First-principles data

We ran SevenNet-0 (machine-learned potential) on Hf<sub>3</sub>Zr<sub>2</sub>N<sub>5</sub> (C2/m, No. 12) and found that its lowest optical phonon at the zone centre (negative if imaginary) is 92.77 cm⁻¹.
We ran PBEsol on Hf<sub>2</sub>Zr<sub>2</sub>N<sub>3</sub> (R3m, No. 160) and found that its lattice constant a is 3.185 Å, its lattice constant c is 31.60 Å, its density is 10.44 g/cm³ and its mean distance to the nearest neighbour is 2.242 Å.